Computed values

* PdPt9Ti2 (P4/mmm), Co_Pt center (site 3 of 4), 1 in every 18 substituted: r2SCAN (remark: doubtful) net spin magnetization integrated over the cell 2.837 μ_B
* AuInZr (F-43m): TASK calculated Eg (direct) 1.030 eV
* C6Si5Sn (P-4m2), Bi_Sn center, 1 in every 4 substituted: BLYP (remark: doubtful: it includes the strain energy of another functional's geometry) substitution energy E_sub 3.28 eV
* C4HfMoZr2 (R3m), Ta_Mo center, 1 in every 4 substituted: PET-OMat-S (machine-learned potential) substitution energy E_sub -1.47 eV
* In5P2Sb3 (Cm), Vac_P^0 center (site 1 of 2), 40 atoms per supercell, pure elements as reference: PBEsol (remark: doubtful) E_form 1.59 eV
* Ge7Ni12Pd2 (P-6), Vac_Pd^0 center (site 1 of 2), calculated in a cell of 42 atoms: r2SCAN density of states within about 0.4 eV of the Fermi energy 0.427 states/eV per atom
* N2Sc3Sn2Zr (P3m1), Ti_Zr center, 1 in every 4 substituted: r²SCAN+SOC density of states within about 0.4 eV of the Fermi energy 0.389 states/eV per atom
* TaMo3 (P4/mmm), W substituting for Mo (site 1 of 4), 1 in 24: r2SCAN cell parameter a 3.180 Å, lattice constant c 12.79 Å, average distance from the impurity site to the 8 nearest atoms 2.771 Å, atomic volume change ΔΩ/Ω0 0.066 %
* D019 SnTi3 (P63/mmc), Pt_Sn center, 1 in every 6 substituted: PBEsol substitution energy E_sub -0.25 eV
* Tl3Yb, (111)-oriented film, t ≈ 8 Å, outermost Tl atoms replaced with In: PBEsol work function 3.75 eV
* In2SnZr5 (I4/mcm), Ge_In center, 1 in every 8 substituted: LDA (remark: doubtful: it includes the strain energy of another functional's geometry) substitution energy E_sub -1.53 eV
* L12 HfRh3: PBEsol+DMFT largest screened d-shell local moment in the paramagnetic phase 0.045 μ_B, max. instantaneous d moment 1.247 μ_B, quasi-particle mass in units of the bare band mass 1.119
* AuLa2Rh2 (100) (P4/mbm), thickness t = 3.7 Å: PBEsol E_surf 1.15 J m⁻²
* chalcopyrite ZnSiP2 (I-42d), Mg substituting for Si, 1 in 10: r2SCAN cell parameter a 5.381 Å, lattice constant c 10.61 Å, average distance from the impurity site to the 4 nearest atoms 2.472 Å, atomic volume change ΔΩ/Ω0 1.462 %
* Ag2BaS2SeSnTe (P1): PBEsol (remark: doubtful) CBM effective mass 0.39 mₑ
* AsMo2S2 (P21/m): SevenNet-l3i5 (machine-learned potential) formation energy from the elements -0.61 eV/atom